{"compound": "C10H16Cl4N6Pd", "space_group": "P-1", "method": "r2SCAN+rVV10", "Pd 4d orbital occupancy per atom": 8.8, "centre of gravity of the occupied Pd 4d states with respect to the top of the valence band [eV]": -1.97, "C 2p orbital occupancy per atom": 2.5, "centre of gravity of the occupied C 2p states with respect to the top of the valence band [eV]": -5.39, "N 2p orbital occupancy per atom": 3.6, "centre of gravity of the occupied N 2p states with respect to the top of the valence band [eV]": -6.01}